DFT results

Y2Bi2Ni2ThO4 (space group I4/mmm), (001) surface / PET-MAD, on structures that it relaxed and DFT didn't (remark: on the Bi side of (001), nearest to Bi) / energy barrier for dissociating gaseous CO2 on the surface from a machine learning force field (MLFF), with structures optimised by the same model: 3.18 eV / energy barrier for CO2(ads) dissociation from a machine learning force field (MLFF), with structures optimised by the same model: 3.42 eV / transition-state energy ETS for dissociative adsorption of CO2 (ML force field for both relaxation and energies): 3.18 eV / MLIP energy of adjacent coadsorbed CO2 fragments (MLIP-relaxed structures): 2.66 eV